{"compound": "ordered Ga₀.₅Al₀.₅N", "space_group": "P4/mmm, #123", "system": "-2.4% (001) biaxial strain", "method": "DFT-PBEsol", "lattice strain Δd/d0 of the (001) planes [%]": 2.202}
{"compound": "epsilon-HfH2", "space_group": "I4/mmm", "system": "+0.8% biaxial strain in the (001) plane", "method": "DFT-PBEsol", "lattice strain Δd/d0 of the (001) planes [%]": -1.057}
{"compound": "cubic sodium selenoantimonate", "system": "+1.5% (001) biaxial strain", "method": "DFT (r2SCAN)", "remark": "doubtful", "lattice strain Δd/d0 of the (001) planes [%]": -1.378}
{"compound": "ordered CdS₀.₅Se₀.₅", "space_group": "P4̄m2, #115", "system": "-1.6% (001) biaxial strain", "method": "DFT-PBEsol", "lattice strain Δd/d0 of the (001) planes [%]": 2.303}
{"compound": "tetragonal rutile stannic oxide", "system": "+2.25% (001) biaxial strain", "method": "DFT-PBEsol", "lattice strain Δd/d0 of the (001) planes [%]": -1.452}
{"compound": "InBN2", "space_group": "P-4m2", "system": "+1% biaxial strain in the (001) plane", "method": "DFT-PBEsol", "lattice strain Δd/d0 of the (001) planes [%]": -0.729}
{"compound": "ordered Ge₀.₂₅Si₀.₇₅", "space_group": "P4̄m2, #115", "system": "-2.4% (001) biaxial strain", "method": "DFT (r2SCAN)", "lattice strain Δd/d0 of the (001) planes [%]": 1.735}
{"compound": "Ga₃NP₂", "space_group": "I4̄m2, #119", "system": "-0.75% (001) biaxial strain", "method": "DFT-PBEsol", "remark": "doubtful", "lattice strain Δd/d0 of the (001) planes [%]": 0.789}
{"compound": "NaMgAs", "space_group": "P4/nmm, #129", "system": "+2% (001) biaxial strain", "method": "DFT-PBEsol", "lattice strain Δd/d0 of the (001) planes [%]": -1.258}
{"compound": "rutile iridium dioxide", "system": "+0.8% (001) biaxial strain", "method": "DFT-PBEsol", "lattice strain Δd/d0 of the (001) planes [%]": -0.522}
{"compound": "Ti2Cd", "space_group": "I4/mmm", "system": "+0.8% biaxial strain in the (001) plane", "method": "DFT-PBEsol", "lattice strain Δd/d0 of the (001) planes [%]": -0.870}
{"compound": "titanium diantimonide (TiSb₂)", "space_group": "I4/mcm, #140", "system": "+1.5% (001) biaxial strain", "method": "DFT-PBEsol", "lattice strain Δd/d0 of the (001) planes [%]": -1.218}
{"compound": "cooperite (platinum monosulfide)", "system": "-3% (001) biaxial strain", "method": "DFT-PBEsol", "lattice strain Δd/d0 of the (001) planes [%]": 2.675}
{"compound": "rutile germanium oxide", "system": "-1.5% (001) biaxial strain", "method": "DFT-PBEsol", "lattice strain Δd/d0 of the (001) planes [%]": 1.001}
{"compound": "tetragonal LaC2", "space_group": "I4/mmm", "system": "-1% biaxial strain in the (001) plane", "method": "DFT-PBEsol", "lattice strain Δd/d0 of the (001) planes [%]": 0.130}
{"compound": "SnSi₅", "space_group": "I4̄m2, #119", "system": "-1.5% (001) biaxial strain", "method": "DFT (r2SCAN)", "lattice strain Δd/d0 of the (001) planes [%]": 1.132}